Crystal  Theory  Ta–N bond length in the adsorbate [Å]  C–N bond length in the adsorbate [Å]
Ta(CH3C(CH2)(CH3)N) adsorbed on N-terminated ε-TaN(10-11)  rev-vdW-DF2  1.93  1.46